{"formula": "monoclinic InGaO₃", "case": "-1.6% biaxial strain in the (001) plane", "xc": "PBEsol", "a [Å]": 12.79, "length of lattice vector b [Å]": 3.181, "lattice parameter c [Å]": 6.091, "volumetric mass density [g/cm³]": 6.364, "mean NN distance [Å]": 1.898, "d_min(O–first shell) [Å]": 1.828}
{"formula": "Ti₄Al₂CN", "sg": "P3̄m1, #164", "xc": "PBEsol", "a [Å]": 3.005, "lattice parameter c [Å]": 13.55, "volumetric mass density [g/cm³]": 4.251, "mean NN distance [Å]": 2.264, "measured": "Ti2AlC0.5N0.5 (alloy, hexagonal, P63/mmc): density 4.2 g/cm³ (polycrystal, experimental density)"}
{"formula": "Na₆SbBi", "sg": "P6̄m2, #187", "case": "+1% uniaxial strain along [0001]", "xc": "PBEsol", "a [Å]": 5.354, "lattice parameter c [Å]": 9.626, "volumetric mass density [g/cm³]": 3.256, "mean NN distance [Å]": 3.134, "d_min(Bi–first shell) [Å]": 3.091, "maximum distance from Bi to its first-shell neighbors [Å]": 3.497}
{"formula": "FePtNi4", "sg": "P3m1", "case": "+1% biaxial strain in the (0001) plane", "xc": "PBEsol", "a [Å]": 2.586, "lattice parameter c [Å]": 12.14, "volumetric mass density [g/cm³]": 11.47, "mean NN distance [Å]": 2.465, "d_min(Ni–first shell) [Å]": 2.428, "maximum distance from Ni to its first-shell neighbors [Å]": 2.661}
{"formula": "In2GaSe2S", "case": "sheet", "xc": "PBEsol", "a [Å]": 3.847, "length of lattice vector b [Å]": 20.02, "mean NN distance [Å]": 2.513, "vertical distance between the top and bottom atoms [Å]": 5.253, "d_min(In–first shell) [Å]": 2.543, "maximum distance from In to its first-shell neighbors [Å]": 2.765}
{"formula": "SnSi5C6", "sg": "P3m1", "case": "at 6 GPa", "xc": "PBEsol", "a [Å]": 3.128, "lattice parameter c [Å]": 15.43, "volumetric mass density [g/cm³]": 4.205, "mean NN distance [Å]": 1.880, "d_min(C–first shell) [Å]": 1.825, "maximum distance from C to its first-shell neighbors [Å]": 2.033}
{"formula": "Ta₁₀Ge₃Si₃", "sg": "Fmm2, #42", "case": "+2% uniaxial strain along [001]", "xc": "PBE", "a [Å]": 5.150, "length of lattice vector b [Å]": 14.15, "lattice parameter c [Å]": 14.57, "volumetric mass density [g/cm³]": 13.21, "mean NN distance [Å]": 2.642, "d_min(Ta–first shell) [Å]": 2.569}
{"formula": "HfS₂", "sg": "Fd3̄m, #227", "xc": "PBE", "a [Å]": 10.38, "volumetric mass density [g/cm³]": 5.766, "mean NN distance [Å]": 2.554, "d_min(S–first shell) [Å]": 2.554, "maximum distance from S to its first-shell neighbors [Å]": 2.554, "measured": "HfS2 (P-3m1): density 6.03 g/cm³"}
{"formula": "HfWO₅", "sg": "Pmm2, #25", "xc": "PBEsol", "a [Å]": 3.846, "length of lattice vector b [Å]": 13.20, "lattice parameter c [Å]": 3.868, "volumetric mass density [g/cm³]": 7.481, "mean NN distance [Å]": 1.889}
{"formula": "Ca2PdVO5", "sg": "P-1", "xc": "PBE+U", "a [Å]": 5.304, "length of lattice vector b [Å]": 5.476, "lattice parameter c [Å]": 8.372}
{"formula": "SiSn", "sg": "P63mc", "case": "+1% biaxial strain in the (0001) plane", "xc": "PBE", "a [Å]": 4.319, "lattice parameter c [Å]": 7.012, "volumetric mass density [g/cm³]": 4.304, "mean NN distance [Å]": 2.639, "d_min(Si–first shell) [Å]": 2.639, "maximum distance from Si to its first-shell neighbors [Å]": 2.640}
{"formula": "TaPtS₂Se₂", "sg": "P3̄m1, #164", "case": "+0.5% biaxial strain in the (0001) plane", "xc": "PBE+D3(BJ)", "a [Å]": 3.529, "lattice parameter c [Å]": 10.99, "volumetric mass density [g/cm³]": 8.377, "mean NN distance [Å]": 2.496, "d_min(Pt–first shell) [Å]": 2.383, "maximum distance from Pt to its first-shell neighbors [Å]": 2.383}